DFT results

transition-state theory on rev-vdW-DF2//r2SCAN+rVV10 run on hydroxylated monoclinic HfO2(-111) surface with 2.3 terminal and 2.3 bridging OH groups per nm², reaction Ru(tmm)(CO)3 → RuC7H6O3* (in which the surface's O-H bond parts; Ru(tmm)(CO)3 = tricarbonyl(trimethylenemethane)ruthenium) at a full inhibitor layer of (dimethylamino)trimethylsilane (bound by SiMe3(NMe2) + H* → SiC3H9* + C2H7N; 3.1 per nm²), 1.31 nm² surface unit cell, gas-phase pressure of 10 Pa (remark: not checked against measurements; a higher saddle may lie on the way; with estimated vibrations) finished: Arrhenius activation energy of the surface reaction starting from the adsorbed state at 250 °C = 3.64 eV, log10 of the forward rate constant from the adsorbed state (s⁻¹) at 250 °C = -23.7, log10 of the site-normalized forward reaction rate in s⁻¹ at 250 °C, treating the reaction as irreversible = -34.7
transition-state theory on optB88-vdW//r2SCAN+rVV10 run on methylated amorphous SiO2 as a model for SiOCH, with 2.8 Si–CH3 nm⁻² and 1.4 OH nm⁻², reaction O-[C3H9Si]* + Cu(dmap)2 → O-Cu(dmap)* + [C3H9Si]dmap (Cu(dmap)2 = bis(1-dimethylamino-2-propoxo)copper) at a full inhibitor layer of (dimethylamino)trimethylsilane (bound by SiMe3(NMe2) + H* → SiC3H9* + C2H7N; 0.7 per nm²), 1.45 nm² surface unit cell, gas-phase pressure of 10 Pa (remark: not checked against measurements; one patch of a glass that a learned potential made; the slab may have a lower form; with estimated vibrations) finished: log10 of the forward rate constant from the adsorbed state (s⁻¹) at 250 °C = -2.5
optB88-vdW//r2SCAN+rVV10 run on pristine Cu(111), HfCl4 adsorbed on a full inhibitor layer of pinacolborane (bound by HBpin → BC6H12O2* + ½ H2; 2.7 per nm²), less one molecule per cell,, 1.48 nm² periodic slab model (remark: not checked against measurements; the inhibitors move aside, over an unknown barrier) finished: molecular ΔE_ads (negative for binding) = -1.31 eV
transition-state theory on optB88-vdW//r2SCAN+rVV10 (no better than guessing on published processes) run on Si0.5Ge0.5(100), with OH on each dimer's Si and H on its Ge, on alternate sides of the row versus amorphous SiO2 with 4.1 OH per nm², initial uptake of tricarbonyl(trimethylenemethane)ruthenium with no inhibitor, partial pressure of the precursor: 10 Pa (remark: r2SCAN+rVV10 missed its lab check on sticking probabilities; first steps on ideal surfaces, not a film's selectivity; one patch of a glass that a learned potential made; the limits are for a further step that takes 1 s or no time; the reference surface relaxed to a lower form; the slab has a lower form; this approach missed its lab check on selectivity; uptake on hydroxylated SiGe is rough) finished: lower limit of log10 of the uptake rate on hydroxylated SiGe over that on SiO2 (250 °C) = -6.8, lower limit of log10 of the uptake rate on hydroxylated SiGe over that on SiO2 (350 °C) = -7.8, upper limit of log10 of the uptake rate on hydroxylated SiGe over that on SiO2 (250 °C) = -1.4, upper limit of log10 of the uptake rate on hydroxylated SiGe over that on SiO2 (350 °C) = 0.9
rev-vdW-DF2//r2SCAN+rVV10 run on Si0.5Ge0.5(100), with OH on each dimer's Si and H on its Ge, on alternate sides of the row, reaction Ge-H* + Hf(NMe2)4 → Ge-Hf(NMe2)3* + HNMe2 (Hf(NMe2)4 = tetrakis(dimethylamido)hafnium), 1.22 nm² cell (remark: r2SCAN+rVV10 missed its lab check on barriers; one random arrangement of the alloy) finished: reaction barrier from the adsorbed state = 0.46 eV, energy of the transition state with respect to the separated reactants = -0.45 eV
transition-state theory on rev-vdW-DF2//r2SCAN+rVV10 run on amorphous Si3N4 with 4.3 NH2 and 4.3 NH per nm², reaction Ru(tmm)(CO)3 → Ru(tmm)(CO)2* + CO (Ru(tmm)(CO)3 = tricarbonyl(trimethylenemethane)ruthenium) at a full inhibitor layer of pinacolborane (bound by HBpin + H* → BC6H12O2* + H2; 1.7 per nm²), less one molecule per cell,, 1.16 nm² cell, gas at 10 Pa (remark: not checked against measurements; its edge-sharing tetrahedra may be unusually reactive; one patch of a glass that a learned potential made; the slab has a lower form; with estimated vibrations) finished: Arrhenius-form activation energy for release of the gaseous product from the surface at 250 °C = 0.23 eV, base-10 logarithm of the product desorption rate constant in s⁻¹ at 250 °C = 12.0
transition-state theory on rev-vdW-DF2//r2SCAN+rVV10 run on hydroxylated wurtzite ZnO(0001) (5.6 bridging OH/nm²), reaction [C4H9S]* + Ru(EtCp)2 → EtCp* + [C4H9S]Ru(EtCp) (Ru(EtCp)2 = bis(ethylcyclopentadienyl)ruthenium) at a full inhibitor layer of butanethiol (bound by BuSH + OH* → C4H9S* + H2O; 5.5 per nm²), 1.44 nm² surface unit cell, gas-phase pressure of 10 Pa (remark: not checked against measurements; from a constrained structure, not a true saddle; the final products' energy is unknown; the polar slab has an unscreened field; with estimated vibrations) finished: log10 of the net turnover frequency in s⁻¹ at 150 °C, neglecting competing reactions = -102.5, log10 of the net turnover frequency in s⁻¹ at 250 °C, neglecting competing reactions = -83.0, log10 of the net turnover frequency in s⁻¹ at 350 °C, neglecting competing reactions = -69.8
transition-state theory on optB88-vdW//r2SCAN+rVV10 run on clean (100) surface of TiN, bis(ethylcyclopentadienyl)ruthenium adsorbed on a full inhibitor layer of 2,2,6,6-tetramethyl-3,5-heptanedione (enol) (bound by Hthd → C11H19O2* + ½ H2; 1.7 per nm²), 1.78 nm² periodic slab model (remark: not checked against measurements; its electronic state is in doubt; with estimated vibrations) finished: Arrhenius Ea for molecular desorption at 250 °C = 0.79 eV, log10(k_des/s⁻¹) for molecular desorption at 150 °C = 8.8, log10(k_des/s⁻¹) for molecular desorption at 250 °C = 10.7, log10(k_des/s⁻¹) for molecular desorption at 350 °C = 11.9
optB88-vdW//r2SCAN+rVV10 run on pristine W(110), reaction [C8H17O3P]H* + Hf(NMe2)4 → [C8H17O3P]Hf(NMe2)3* + HNMe2 (Hf(NMe2)4 = tetrakis(dimethylamido)hafnium) at a full inhibitor layer of octylphosphonic acid (bound by OctPO3H2 → PC8H18O3* + ½ H2; 5.4 per nm²), less one molecule per cell,, 1.48 nm² periodic slab model (remark: not checked against measurements; from a constrained structure, not a true saddle; the reference layer relaxed to a lower form) finished: energy of the transition state with respect to the separated reactants = 5.12 eV, reaction barrier from the adsorbed state = 5.86 eV
optB88-vdW//r2SCAN+rVV10 run on Si(100)-(2×1), with one H on each dimer atom, carrying the product of Mo(PhEt)2 → Mo(PhEt)* + PhEt (with further changes of bonds), reaction MoH2(PhEt)* + H2 → MoH3(PhEt·H)*, 1.18 nm² periodic slab model (remark: not checked against measurements; a lower path may exist; the precursor's own reaction is doubtful) finished: reaction barrier from the adsorbed state = 1.65 eV, energy of the transition state with respect to the separated reactants = 1.56 eV
r2SCAN+rVV10 run on θ-TaN(0001), with a full layer of NH in the places of the next N, reaction N-H* + MoO2Cl2 → N-MoO2Cl* + HCl, 0.89 nm² cell (remark: a structure isn't fully relaxed) finished: d_Mo-N (new bond, product state) = 1.88 Å
transition-state theory on rev-vdW-DF2//r2SCAN+rVV10 run on pristine Ru(0001), reaction Al(iBu)3 → Al(iBu)2* + iBu* (Al(iBu)3 = triisobutylaluminium) at a full inhibitor layer of (dimethylamino)trimethylsilane (bound by SiMe3(NMe2) → SiC5H14N* + ½ H2; 1.9 per nm²), less one molecule per cell,, 1.57 nm² surface unit cell, gas-phase pressure of 10 Pa (remark: not checked against measurements; from a constrained structure, not a true saddle; with estimated vibrations) finished: log10 of the net turnover frequency in s⁻¹ at 150 °C, neglecting competing reactions = 4.3, log10 of the net turnover frequency in s⁻¹ at 250 °C, neglecting competing reactions = 4.1, log10 of the net turnover frequency in s⁻¹ at 350 °C, neglecting competing reactions = 3.8
ωB97M-V//r2SCAN+rVV10 run on amorphous Al2O3 at 7.2 OH·nm⁻² bearing the O-Ru(C6H6)(chd·H)* species left when Ru(C6H6)(chd) reacts with O-H* and the H goes onto the chd ring, reaction Ru(C6H6)(chd·H)* + H2 → RuH(C6H6)* + chd·H2, 1.11 nm² periodic slab model (remark: not checked against measurements; a higher saddle may lie on the way; a lower path may exist; one patch of a glass that a learned potential made; the slab has a lower form) finished: reaction barrier from the adsorbed state = 0.84 eV, energy of the transition state with respect to the separated reactants = 0.71 eV
optB88-vdW//r2SCAN+rVV10 run on pristine Mo(110), MoF6 adsorbed on a full inhibitor layer of butanal (bound by butanal → C4H7O* + ½ H2; 5.9 per nm²), less one molecule per cell,, 1.54 nm² periodic slab model (remark: not checked against measurements; it binds more strongly between the inhibitors; the adsorbed precursor is ionized, so this holds only at about one per cell) finished: molecular ΔE_ads (negative for binding) = -1.63 eV
optB88-vdW//r2SCAN+rVV10 run on OH-functionalized 4H-SiC(0001) with one group on each top-layer Si atom, bis(ethylbenzene)molybdenum adsorbed, 0.98 nm² periodic slab model (remark: not checked against measurements; an electron probably moves on adsorption; on the hexagonally stacked one of this polytype's two terraces) finished: molecular ΔE_ads (negative for binding) = -1.16 eV
r2SCAN+rVV10 run on clean CoSi2(111) surface with Si-Co-Si trilayer termination, tricarbonyl(trimethylenemethane)ruthenium adsorbed on a full inhibitor layer of (dimethylamino)trimethylsilane (bound by SiMe3(NMe2) → SiC5H14N* + H*; 2.7 per nm²), less one molecule per cell,, 1.10 nm² periodic slab model (remark: not checked against measurements) finished: molecular ΔE_ads (negative for binding) = -0.70 eV
r2SCAN+rVV10 run on clean C54-TiSi2(001), reaction Mo(PhEt)2 → C16H19Mo* + H* (by C-H scission; Mo(PhEt)2 = bis(ethylbenzene)molybdenum), 1.57 nm² periodic slab model (remark: crowded by its periodic images; the slab has a lower form) finished: Bader charge of the reacting Ti atom at the transition state = 1.37 e, Bader charge of the reacting C atom at the transition state = -0.41 e, Bader charge of the reacting H atom at the transition state = -0.13 e
transition-state theory on optB88-vdW//r2SCAN+rVV10 run on native oxide of molybdenum, modeled as amorphous MoO3 with 4.1 OH per nm², reaction O-H* + Hf(MeCp)2Me2 → O-Hf(MeCp)2Me* + CH4 (Hf(MeCp)2Me2 = dimethylbis(methylcyclopentadienyl)hafnium), 1.46 nm² surface unit cell, gas-phase pressure of 10 Pa (remark: r2SCAN+rVV10 missed its lab check on sticking probabilities; from a constrained structure, not a true saddle; one patch of a glass that a learned potential made; with estimated vibrations) finished: log10 of the net turnover frequency in s⁻¹ at 150 °C, neglecting competing reactions = 4.1, log10 of the net turnover frequency in s⁻¹ at 250 °C, neglecting competing reactions = 4.0, log10 of the net turnover frequency in s⁻¹ at 350 °C, neglecting competing reactions = 3.5, log10 of the net turnover frequency in s⁻¹ at 450 °C, neglecting competing reactions = 2.9
r2SCAN+rVV10 run on hydroxylated monoclinic ZrO2(-111), with 4.5 bridging OH per nm², carrying the product of O-H* + MoO2(acac)2 → O-MoO2(acac)* + Hacac, reaction MoO2(acac)* + H2 → MoHO(OH)(acac)*, 1.33 nm² periodic slab model finished: Bader charge of the reacting Mo atom at the transition state = 2.72 e, Bader charge of the reacting O atom at the transition state = -1.09 e